Simulation summary

[GGA-PBEsol] Cs2CeI6 in Fm-3m (remark: without LO-TO splitting): highest Γ-point phonon frequency = 166 cm^-1
[GGA-PBEsol] Co2NiTi in P4/mmm (remark: without LO-TO splitting): highest Γ-point phonon frequency = 287 cm^-1